First-principles data

La₂SiBr₂ (space group P3̄m1) | r2SCAN+D3(BJ) | B0: 26 GPa
Ti3HfNb2GeSi2 (space group Amm2) | PET-MAD-S 1.6 (machine-learned potential) | B0: 153 GPa
BaTa₂As₂O₁₁ (space group R3̄m) | DFT-PBEsol | B0: 82 GPa
Al3Te2 (space group R-3m) | DFT-r2SCAN | B0: 51 GPa